First-principles data

| Compound | Space group | Case | Theory | Distance of its best site from the core's centre [Å] |
|---|---|---|---|---|
| Pd | Fm3̄m | substitutional Mg (Pd site) at the 1/2⟨110⟩ dislocation of edge character, Burgers vector 1/2⟨110⟩, line along ⟨112⟩, glide plane (111), one defect per 9.5 Å of line | PBEsol | 1.4 |